DFT results

Q: What does r2SCAN+rVV10 give for La₃AgSiTe₇ (space group P6₃)?
A: The distance to the next valence band is 0.01 eV.

Task: estimate the r²SCAN result for Ti₂CoRhAs₂ (space group Pm).
Answer: distance to the next valence band 0.00 eV

Task: estimate the r²SCAN result for K₂TiSi₆O₁₅ (space group P1̄).
Answer: distance to the next valence band 0.22 eV

Q: What does r2SCAN+rVV10 give for Fr₂NiP₂ (space group Cmcm)?
A: The distance to the next valence band is 0.41 eV.

Q: What does r2SCAN+rVV10 give for Rb₃SBr (space group Pnma)?
A: The distance to the next valence band is 0.00 eV.

Task: estimate the r²SCAN result for In₃GaF₆ (space group Fm3̄m).
Answer: distance to the next valence band 1.59 eV

Task: estimate the r²SCAN result for SrY2O4 (space group Fd-3m).
Answer: distance to the next valence band 0.00 eV

Task: estimate the r²SCAN result for BaSnPoO6 (space group P312).
Answer: distance to the next valence band 0.00 eV

Q: What does r2SCAN+rVV10 give for Zn₃TeSe₂ (space group Cc)?
A: The distance to the next valence band is 0.01 eV.

Task: estimate the r²SCAN result for SrGa₂P₂ (space group P6₃/mmc).
Answer: distance to the next valence band 1.35 eV

Q: What does r²SCAN give for Li₃NdTb₂Se₆ (space group C2/m)?
A: The distance to the next valence band is 0.09 eV.

Task: estimate the r²SCAN result for Hf₂MoO₄(PO₄)₂ (space group Pbcn).
Answer: distance to the next valence band 0.00 eV

Q: What does r²SCAN give for NaCa2ReN4 (space group Pmn21)?
A: The distance to the next valence band is 0.00 eV.

Q: What does r2SCAN+U give for CoAsO₄ (space group I4₁md)?
A: The distance to the next valence band is 0.00 eV.

Task: estimate the r2SCAN+rVV10 result for LiAl₂(OH)₆Cl layered double hydroxide.
Answer: distance to the next valence band 0.00 eV

Q: What does r2SCAN+rVV10 give for C₁₅H₁₀BrNO₂ (space group Cc)?
A: The distance to the next valence band is 0.01 eV.